Within HSE06, a zinc-for-platinum substitution ($\mathrm{Zn_{Pt}}$) in AlPtLa in Pnma, No. 62 (1-in-8 replacement) (remark: doubtful: it includes the strain energy of another functional's geometry) is found to have a ΔE$_{sub}$ of 2.57 eV.
Within SOGGA, an aluminum-for-tin substitution ($\mathrm{Al_{Sn}}$) (site 3 of 6) in Sn$_{6}$Ge$_{3}$Si$_{5}$ in Cm, No. 8 (1-in-18 replacement) (remark: doubtful: it includes the strain energy of another functional's geometry) is found to have a ΔE$_{sub}$ of 0.11 eV.
An indium-for-aluminum substitution ($\mathrm{In_{Al}}$) (14-fold site) in Al$_{3}$Fe$_{4}$Si in P4/mmm, No. 123 (1-in-12 replacement) was studied in optB86b-vdW (remark: doubtful: it includes the strain energy of another functional's geometry), where its ΔE$_{sub}$ equals 2.05 eV.
Within PET-OMat-S (machine-learned potential), In substituting for Si in Zn2SnSiP4 in I-4 (1 in 5) is found to have a ΔE$_{sub}$ of 0.70 eV.